Computed values

Cu (Fm-3m, no. 225), free-standing [100] nanowire (d = 0.61 nm), periodic cell containing 9 atoms by RPBE on rescaled r²SCAN geometries (remark: this method missed its lab check on elements' work functions) → work function 4.09 eV